DFT results

Formula & Symmetry & Case & Functional & Migration barrier for Co by vacancies, by a learned potential [eV] \\
\hline
WCoB & Pnma & ion: Co, by: vacancy, directions: 1 & a learned potential (on structures that it relaxed and DFT didn't) & 1.94 \\